Simulation summary

HSE06 hybrid DFT run on FeIr2Al4 (space group I4/mmm) finished: near-Fermi-level density of states (DOS, window half-width ≈ 0.2 eV) = 0.180 states/eV per atom
SCAN run on SnTe2 (space group P63mc), -2% biaxial strain in the (0001) plane finished: near-Fermi-level density of states (DOS, window half-width ≈ 0.2 eV) = 0.403 states/eV per atom
rVV10 run on Pt5Cu (space group Cmmm) finished: near-Fermi-level density of states (DOS, window half-width ≈ 0.2 eV) = 1.014 states/eV per atom
r2SCAN meta-GGA run on CrTiCl5 (space group Immm) finished: near-Fermi-level density of states (DOS, window half-width ≈ 0.2 eV) = 0.443 states/eV per atom, spin polarization near the Fermi level = 100 %
r2SCAN meta-GGA run on In2Ga3As2Bi3 (space group Imm2), -0.75% biaxial strain in the (001) plane finished: near-Fermi-level density of states (DOS, window half-width ≈ 0.2 eV) = 0.066 states/eV per atom, total energy per atom referenced to zero strain = 0.864 meV/atom, direction-averaged in-plane stress σip (positive for tension) = -0.551 GPa
HSE06 hybrid DFT run on La2Zn5Al3 (space group P-4m2), at 1.5 GPa (remark: doubtful) finished: near-Fermi-level density of states (DOS, window half-width ≈ 0.2 eV) = 0.316 states/eV per atom
DFT (PBEsol) run on AgScInAl (space group Pmmm), +1.5% uniaxial strain along [010], other dimensions held finished: near-Fermi-level density of states (DOS, window half-width ≈ 0.2 eV) = 0.538 states/eV per atom, ⟨vF⟩ = 5.978 10⁵ m/s, total energy per atom referenced to zero strain = 1.746 meV/atom, stress along the uniaxial loading direction (positive for tension) = 2.040 GPa
v2-sregTM run on Au4Ge (space group I-42m) finished: near-Fermi-level density of states (DOS, window half-width ≈ 0.2 eV) = 0.117 states/eV per atom